Computed values

| Formula | Symmetry | Theory | Result |
|---|---|---|---|
| InSbSiO6 | P312 | HSE | volume 10.8 Å³ per atom |
| VMnRuRh | F4̄3m, cubic | r²SCAN | volume 13.7 Å³ per atom |
| BaMgPt₂O₆ | Pnma, orthorhombic | r²SCAN | magnetic moment 0.00 μB per atom |
| ordered LiTa₀.₅Nb₀.₅O₂(100) surface | Pmma, orthorhombic | r²SCAN+rVV10 | ionization energy 2.03 eV |